DFT results

[HSE06 on r2SCAN geometries] cubic BN (F-43m) with a 1.56% Ge fraction on the N sublattice (1.3×10²¹ cm⁻³), without spin-orbit coupling, r2SCAN cell size and shape kept as before doping, periodically spaced neutral dopants, local point group 3m (remark: not checked against measurements; another form is close in energy, and other methods may prefer it): calculated first moment of the lowest majority-spin in-gap impurity band above the VBM = 1.44 eV, calculated bottom of the lowest majority-spin impurity band in the gap, above the valence band edge = 1.26 eV, calculated top of the lowest majority-spin impurity band in the gap above the valence band edge = 1.85 eV, filling of the lowest majority-spin dopant-induced band inside the gap = 100 %, localization on Ge of the lowest majority-spin impurity band in the gap = 34 %, Ge-neighbor weight of the lowest impurity band in the majority-spin gap = 29 %
[r2SCAN+rVV10] hydroxylated Al2O3(0001) of the α phase, with 15.3 bridging OH groups per nm², reaction O-H* + Al2Cl6 → O-Al2Cl5* + HCl (first ligand exchange), slab area 1.37 nm² per cell (remark: not checked against measurements; a bond of the adsorbed molecule has already changed): reactant Ead (negative for exothermic adsorption) = -3.31 eV
[r2SCAN ΔSCF on r2SCAN+rVV10 geometries] OH-terminated amorphous SiO2 (4.1 OH nm⁻²), C atom (in C6H16NSi; bonded to H, N and 2 C; one of 2 alike) of reacted SiH3(NiPr2) (split into C6H16NSi (on O) and H (on Si)), adsorbed at a surface density of 0.69 × 10¹⁴ per cm² (remark: not checked against measurements; one small patch, and a learned potential made the glass; the surface is metastable, as it has a lower form; other products may be lower): core-level C 1s binding-energy shift (relative to C bonded to H, N and 2 C in gaseous SiH3(NiPr2)) = 0.18 eV
[r2SCAN molecular dynamics] F/Si(100)-(2×1) (two F per dimer, one on each atom), one impact of a neutral 15 eV Ar atom, impact along the surface normal, aimed at 0.1 Å from the centre of the broadest gap between the top-lying atoms, b = 1.89 Å relative to Si 1.2 Å below the top and b = 0.15 Å relative to Si 2.5 Å below the top, slab at 0 K, depths from the host's highest atom, sign negative above it (remark: one trajectory, not a mean): instantaneous projectile kinetic energy (t = 1.3 fs) = 15.03 eV, instantaneous projectile kinetic energy (t = 8.9 fs) = 15.02 eV, instantaneous projectile kinetic energy (t = 16.6 fs) = 14.95 eV, instantaneous projectile kinetic energy (t = 24.2 fs) = 14.86 eV, instantaneous projectile kinetic energy (t = 31.9 fs) = 14.37 eV, instantaneous projectile kinetic energy (t = 39.9 fs) = 12.26 eV
[RPBE ΔSCF on r2SCAN+rVV10 geometries] bare TiN(100) surface, surface Ti atom (bonded to 5 N, and to C of the adsorbate; 0.1 Å below the adsorbate-free surface's top heavy atom) beside intact adsorbed MgCp2, adsorbed at a surface density of 0.86 × 10¹⁴ per cm² (remark: its lab check passed, but had no case like this; partly dissociated, with a bond stretched by over 18%): Ti 2p3/2 binding energy shift relative to the substrate peak = 0.09 eV
[HSE06] N_O-H complex near the a-SiO2/a-InGaZnO4 interface, a-InGaZnO4 side of interface 1, d = 1.3 Å (remark: one site in one model; the passivant doesn't stay bonded at the defect; this method missed its lab check): one third of the trace of the 14N hyperfine tensor A, atom with the most spin, charge state +5 = 41.7 MHz
[harmonic transition-state theory on rev-vdW-DF2] the reaction SiHCl3* → SiHCl2* + Cl* on Si-terminated NbSi2(10-12) precovered with 3.9 CH3O per nm², 1.53 nm² cell (remark: this method missed its lab check on clean surfaces' barriers; the path may rise further; only an estimate, as no saddle converged; may be too fast, as any rise to the separated fragments isn't counted): log10 of the reactive sticking probability at 300 °C, assuming no blocking by the layer = -3.0
[r²SCAN] Mg/Ge co-doped zinc-blende AlN (12.5% Mg and 12.5% Ge, as fractions of cation sites), zero external stress, random alloy modelled by one Al36Mg6Ge6N48 SQS (remark: not checked against measurements): a-axis lattice parameter = 4.415 Å
[PBEsol on HSE06 geometries] anatase TiO2, Ti-site Al paired with H at an interstitial site (Al_{Ti}–H_{i}), charge +1, spin 1/2, about Cs symmetry, nucleus: O with 3 Ti at 1.92 to 1.99 Å, 2.73 Å from the atom with the most spin, mean of 2 alike (remark: a lower, rearranged state exists): isotropic part of the ¹⁷O hyperfine tensor = -6.40 MHz, anisotropic ¹⁷O hyperfine coupling constant b (A∥ = a + 2b) = -9.14 MHz, ¹⁷O CQ = -1.00 MHz, Voronoi atomic spin population ρ = 0.058 electrons
[HSE06] 4H-SiC, Si-site Be paired with C-site F (Be_{Si}–F_{C}), most favourable atomic arrangement for each defect charge (remark: not checked against measurements): Ω_rel for q = +1 with EF at the valence-band maximum = 1.6 Å^3, defect relaxation volume in charge state +1 at EF = E_CBM = 1.9 Å^3, strain derivative of the defect formation energy, dE_f/dε, for biaxial tension in the (001) plane, q = +1, EF at the VBM = -62 meV/%, strain derivative of the defect formation energy for uniaxial stress along [100] (tensile strain positive), charge state +1, EF at the VBM, minimum over defect orientations = -40 meV/%, max. dE_f/dε over orientations (uniaxial stress ∥ [100], tensile ε > 0, q = +1, EF = E_VBM) = 6 meV/%
[r2SCAN+rVV10 with HSE06 band edges + a hydrogenic model with r2SCAN's band mass] B1 PbS, S-site H (H_{S}) (remark: spin-orbit coupling matters here, and is left out; this method missed its lab check): trap level Et − Ev (+/0) = 0.80 eV, trap depth Ec − Et (+/0) = 0.00 eV
[r²SCAN] near-interface trivalent silicon (two Si back bonds, one O back bond), HfSiO4 on Si(001), 0.6 Å into the Si from interface 2, the lower (001) face of Si against HfSiO4, total charge 0, reaction: Si-F + H2O → Si-OH + HF (remark: one path at one site in one model; not checked against measurements): initial state (IS) energy with the noninteracting neutral passivated defect and H2O gas molecule as the reference = -0.75 eV, transition state (TS) energy with the non-interacting neutral passivated defect and H2O gas molecule as the reference = 1.20 eV, energy of the final state with respect to the neutral passivated site alone and a free H2O molecule = 0.17 eV
[r2SCAN+rVV10//rev-vdW-DF2] the reaction dmap* → CH3N(CH3)CH2C(CH3)O* + H* on Al/Cu-terminated θ-CuAl2(101), dmap: 1-dimethylamino-2-propoxide (remark: the same calculation in rev-vdW-DF2 missed its lab check; the barrier may be too low, as DFT didn't follow the whole path): forward barrier Ea,fwd, referenced to the adsorbed reactant = 1.66 eV
[r²SCAN] an extra Ca atom in silicon-rich hydrogenated amorphous silicon nitride (SiN:H) with 13% H, charge 0, mean over cells (remark: not checked against measurements; the glass is a bond-switching model; charge or spin leaves the guest in some cells; a lower path may be missing): barrier to diffuse 10 Å from its lowest-energy site = 2.44 eV
[r²SCAN] interstitial Si near the interface of Si4O5N2 on Si(001), 0.3 Å into the amorphous Si4O5N2 from interface 1, bonded to 1 N + 3 Si at charge +2, bonded to 1 O + 2 Si at charge -2, Fermi level at the VBM of Si, against Si (remark: one site in one model; includes a wider rearrangement of the stack; a charge may be bound only by the small cell; not checked against measurements): ΔEf, charge state -1 = 2.94 eV
[ωB97X-D3(BJ)] transition state of the gas-phase ligand exchange Mo(CH2CHCH2)Cp(CO)2 + TiCl4 → MoCpCl(CO)2 + Ti(CH2CHCH2)Cl3, step 1 of 2 on the singlet surface: Ti–C separation for the bond created by the reaction = 2.21 Å, Ti-C MBO (bond formed on reaction) = 0.85
[rev-vdW-DF2] NiI2 adsorbed on the (100) facet of NiAl with Al as the terminating layer: ΔZPE_ads = 0.02 eV, adsorbate net charge from Bader charge analysis = -2.34 e, work function change upon adsorption at one adsorbate per 1.0 nm² = 0.44 eV, highest unscaled harmonic adsorbate frequency ω_max = 204 cm⁻¹
[LAK on r2SCAN geometries] amorphous In-Ga-Zn oxide (In:Ga:Zn = 1:2:1), O atom (bonded to 2 Ga and 2 Zn; 2.74 Å from the defect) at an O vacancy holding one H (charge +1; as H on metal; the missing O was bonded to 2 Ga and 1 Zn; nearest metals Ga at 1.6 Å, Zn at 2.6 Å, Ga at 2.7 Å, Ga at 2.9 Å and Ga at 3.1 Å) (remark: such values missed their lab check; a learned potential made the glass): ¹⁷O NMR quadrupolar coupling parameter C_Q = 1.50 MHz
[HSE06] cubic Y2O3 (space group Ia-3), N on O's site next to N on O's site, charge -1, spin 1/2, about C2 symmetry, nucleus: O with 4 Y at 2.28 to 2.32 Å, 4.59 Å from the atom with the most spin, mean of 2 alike (remark: this charge is never the stable one): PAW-sphere p spin population of the atom = 0.007 electrons
[HSE06 on r2SCAN geometries] amorphous In-Zn-O with In:Zn = 2:1, O atom (bonded to 3 In and 1 Zn; 3.81 Å from the defect) at an O vacancy holding one H (charge -1; as H on metal; the missing O was bonded to 3 In; nearest metals In at 1.9 Å, In at 2.0 Å, In at 2.7 Å, Zn at 3.0 Å and Zn at 3.1 Å) (remark: such values missed their lab check; a learned potential made the glass; it may ionize in a larger cell; metals trap two of the electrons, and in HSE06 such forms are almost never as stable as charge +1): ¹⁷O NMR quadrupolar coupling parameter C_Q = 3.72 MHz
[r2SCAN with a full core hole] amorphous In-Ga-Zn oxide (In:Ga:Zn = 2:3:1), O atom (neighbours Ga at 1.96 Å (which has 4 O), Ga at 2.02 Å (5 O), In at 2.19 Å (6 O), In at 2.35 Å (6 O)), defect-free, quenched sample 3, 1 eV broadening, energy scale calibrated to ZnO's measured peak (remark: such values missed their lab check; a learned potential made the glass): E_onset (O K-edge, σ = 0.25 Mb) = 532.25 eV, O K-edge XAS centroid (528–548 eV) = 538.26 eV, O K-edge XAS peak position (1st of 2 peaks) = 533.9 eV, O K-edge NEXAFS peak energy (2nd peak out of 2) = 539.2 eV
[r²SCAN] Pca2₁ Hf0.75Zr0.25O2 with 6.25% Sr on cation sites, compensated by vacancies on 3.12% of O sites, cell relaxed to zero stress, single Hf23Zr7Sr2O62 SQS, all units switched together via the tetragonal structure (remark: the same calculation in r2SCAN+rVV10 missed its lab check; the tetragonal structure is distorted; real films switch at far lower fields): intrinsic coercive field from the maximum slope of the switching path, forward = 13.8 MV/cm, intrinsic coercive field for backward switching, from the steepest slope of the energy path = 8.2 MV/cm
[optB88-vdW//rev-vdW-DF2] the reaction Mo(PF3)6(g) + 6 H2(g) → Mo(s) + 4 PF3(g) + 2 PH3(g) + 6 HF(g) (remark: this method missed its lab check, putting depositions too far uphill): thermodynamic driving force as ΔG of reaction at 400 °C, each gas at 1 bar = -0.08 eV
[rev-vdW-DF2] the reaction C2H6* → C2H5* + H* on Si-terminated HfSi(210) (axes b < c < a) (remark: this method missed its lab check): forward barrier Ea,fwd, referenced to the adsorbed reactant = 1.08 eV, transition-state energy relative to the gas-phase reactant = 0.66 eV